* ordered CdS$_{0.5}$Se$_{0.5}$ (100) surface in Pmmn, 9.7 Å thin film: r2SCAN+rVV10 density of states within about 0.2 eV of the Fermi level 0.120 states/eV per atom
* Cu$_{2}$In$_{2}$SiS$_{6}$ in Cc, neutral antisite In on the Si sublattice, 44-atom host supercell, chemical potentials taken from the elemental phases: DFT (LDA) (remark: doubtful: it includes the strain energy of another functional's geometry) formation energy 1.90 eV
* InGaAsSb in Pmm2: DFT-HSE06 theoretical gap between filled and empty levels 0.183 eV
* Mo4ReS5Se5 in P1, Cl substituting for Se (site 4 of 5), 1 in 10: r2SCAN+D3(BJ) (remark: doubtful: the cells may differ in a second way, such as a distortion that only some of them made, so their differences needn't come from the stated change) density of states within about 0.4 eV of the Fermi level 0.296 states/eV per atom, spin polarisation near the Fermi level -0.43 %, net spin moment of the cell 1.149 μB, largest spin moment on one atom 0.581 μB
* TaMoCuAl8 in Cm, neutral Al vacancy (next to 8 Al, 1 Mo and 3 Ta), 33-atom cell, from the pure elements: DFT-r2SCAN formation energy 2.41 eV
* ordered InP$_{0.5}$As$_{0.5}$ in Cm, Mg on the In site (site 1 of 8), 1 out of 16: DFT-PBEsol (remark: doubtful: it relaxed to a cell whose proportions differ from the given one's by over 8%) substitution energy 0.12 eV
* SrPtAgGa$_{2}$ (100) surface in P4/nmm, 8.8 Å thin film: DFT-r2SCAN surface energy 0.96 J/m²
* Rh$_{3}$Pt$_{7}$ (100) surface in C2/m, 20.6 Å thin film: DFT-PBEsol surface energy 2.50 J/m²
* 3R-MoS$_{2}$, As on the Mo site, 1 out of 16: HSE06+D3(BJ) theoretical widest gap near the Fermi level 0.759 eV, theoretical gap between filled and empty levels 0.000 eV
* CuZr$_{2}$Sb$_{3}$ in P$\bar{4}$m2, Sn on the Sb site (8-fold site), 1 out of 12: SevenNet-l3i5 (machine-learned potential) substitution energy 0.43 eV
* NbWSe$_{2}$Te$_{2}$ in Cm: rVV10 density of states within about 0.4 eV of the Fermi level 0.647 states/eV per atom, shear modulus (Hill average) 23.43 GPa, Young's modulus (Hill average) 59.46 GPa, Poisson's ratio (Hill average) 0.269
* In8As7Sb in P-4m2, Ti substituting for In (next to 3 As and 1 Sb), 1 in 16: r2SCANh (remark: doubtful) theoretical widest gap near the Fermi level 0.625 eV
* Ag$_{3}$Sn (100) surface in Imm2, 4.7 Å thin film: DFT (LDA) density of states within about 0.2 eV of the Fermi level 0.238 states/eV per atom
* KScSe$_{2}$ in R3m: DFT-r2SCAN formation energy -1.87 eV per atom
* IrRhAl$_{2}$ (110) surface in Fm$\bar{3}$m, 6.3 Å thin film: DFT-HSE06 theoretical band gap 0.00 eV
* PtTe$_{2}$ in C2/m, ultrathin sheet, 3 monolayers: GAM density of states within about 0.2 eV of the Fermi level 0.260 states/eV per atom
* CaPtSn (10$\bar{1}$0) surface in P$\bar{6}$2m, 6.4 Å thin film: r2SCAN+SOC density of states within about 0.2 eV of the Fermi level 0.432 states/eV per atom
* Ba$_{3}$In$_{2}$Ge$_{2}$ in Immm: MS-B86bl density of states within about 0.2 eV of the Fermi level 0.392 states/eV per atom
* ScTaS$_{4}$ in P2/m, ultrathin sheet, 1-layer-thick film: HSE06+D3 electron affinity 5.82 eV
* TiMn$_{2}$Ga$_{3}$ (100) surface in Cmmm, 7.6 Å thin film: DFT-PBEsol (remark: doubtful) work function 4.37 eV
* Rb$_{2}$PdH$_{2}$ (110) surface in I4/mmm, 9.0 Å thin film: DFT-r2SCAN ionization potential 3.17 eV
* RbAuBr$_{4}$ (001) surface in P2$_{1}$/c, 4.4 Å thin film: sX-LDA theoretical smallest direct gap 2.017 eV
* Mg$_{5}$Pd in P31m: r2SCAN+rVV10 density of states within about 0.4 eV of the Fermi level 0.364 states/eV per atom
* Fe6Co4PtNi in P4mm: DFT (LDA) (remark: doubtful: it includes the strain energy of another functional's geometry) formation energy 0.05 eV per atom